Computed values

formula & symmetry & method & hole effective mass (harmonic mean over directions) [m0] \\
\hline
yttrium gallium aluminum nitride (YGa$_{2}$AlN$_{4}$) & I$\bar{4}$, No. 82 & DFT-LDA & 1.724 \\